Within PBE+D2, a 2D slab of 3R-MoSSe (R3m) (number of layers: 1) (remark: doubtful) is found to have an electron affinity of 4.3 eV.

Within PBEsol, Ga2AlInO6 (R3) is found to have a lattice constant a of 5.078 Å and a lattice constant c of 13.64 Å.

Within PBE, the (100) surface of Sr3Hg2 (P4/mbm) (9.1 Å film) is found to have a work function of 2.8 eV.

Within PET-OMat-S (machine-learned potential), substitutional aluminum on the tin site in zinc-blende SnGe (1 of 16 replaced) is found to have a substitution energy of 0.0 eV.

Within PW91, the (001) surface of NaLuO$_2$ (I4$_1$/amd) (film 5.0 angstroms in thickness) is found to have an ionization energy of 4.5 eV.

Within HSE06@PBE, the (010) surface of SrSnS$_2$ (P2$_1$/c) (film 5.8 angstroms in thickness) is found to have a computed band gap of 2.4 eV.

Within WC, CoNi$_3$B$_2$ (Fmm2) is found to have a density of states within about 0.2 eV of the Fermi level of 0.722 states/eV per atom, a spin polarisation near the Fermi level of -15.03 % and a largest spin moment on one atom of 0.551 μB.

Within r2SCAN+SOC, the (100) surface of Nb$_4$CN$_2$ (I$\bar{4}$m2) (film 6.6 angstroms in thickness) is found to have a density of states within about 0.2 eV of the Fermi level of 0.484 states/eV per atom.

A 2D slab of In$_2$GaTe$_4$ (P3m1) (layer count 2) was studied in r2SCAN, where its density of states within about 0.2 eV of the Fermi level equals 0.482 states/eV per atom.

Within PBEsol, In2GaP3 (Cm) (remark: doubtful: it relaxed to a cell whose proportions differ from the given one's by over 8%) is found to have a hole mass (harmonic mean over directions) of 0.151 m_e.

Within PBE, the (11-20) surface of Al5PAs3Sb (R3m) (8.2 Å film) is found to have an electron affinity of 4.2 eV.

Within PBE, Na$_2$LiCo$_3$O$_6$ (C2/m) (remark: doubtful) is found to have a static dielectric constant of 20.

Within LDA, substitutional tin on the antimony site (next to 3 Al and 1 In) in InAlSb$_2$ (R3m) (1 of 14 replaced) (remark: doubtful: it includes the strain energy of another functional's geometry) is found to have a substitution energy of 0.8 eV.

Within PET-MAD-S 1.6 (machine-learned potential), a neutral niobium-on-hafnium antisite defect in HfNbCN (R3m) (28-atom supercell, elemental reference states) is found to have a formation energy of 1.2 eV.

Within optB88-vdW, Zr3GeO8 (Cmmm) is found to have a computed widest gap near the Fermi level of 2.394 eV and a computed gap between filled and empty levels of 2.394 eV.

A neutral silicon-on-germanium antisite defect in GeSi$_7$ (R3) (supercell size: 32 atoms) was studied in LDA, where its density of states within about 0.4 eV of the Fermi level equals 0.132 states/eV per atom.